Computed values

Task: estimate the PBEsol on rescaled r²SCAN geometries result for a freestanding 4.03-nm-thick (110)-oriented thin film of AlOs (Pm-3m) (19-atomic-layer-thick film).
Answer: Fermi-level DOS per atom 0.699 states/(eV atom)

Task: estimate the PBEsol result for Ni$_{36}$Al$_{54}$C$_{10}$ (amorphous) (from a melt-quench simulation) (remark: some light atoms bonded to each other; not fully relaxed; a learned potential made the glass).
Answer: DOS(E$_F$) 0.34 states/(eV atom)

Task: estimate the RPBE on rescaled r²SCAN geometries result for a freestanding 1.21-nm-thick (110)-oriented thin film of Rh (Fm-3m) (9 layers of atoms, upper face decorated with ordered nitrogen adatoms at an areal density of 9.8 nm⁻²) (remark: functionals differ widely on its moments).
Answer: Fermi-level DOS normalized per conductor atom 1.73 states/(eV atom)

Q: What does r²SCAN give for a freestanding 1.18-nm-thick (100)-oriented thin film of AlMo$_3$ (Pm-3n) (slab of 9 atomic layers ending in aluminum/molybdenum planes on both sides)?
A: The Fermi-level DOS per atom is 0.699 states/(eV atom).